Simulation summary

With LAK, we obtain for a two-dimensional (2D) nanosheet of In6 S2 Se1 Te3 (remark: doubtful: it includes the strain energy of another functional's geometry) a mixing energy relative to isostructural In<sub>2</sub>TeSe and In<sub>2</sub>TeS sheets of -1.415 meV/atom.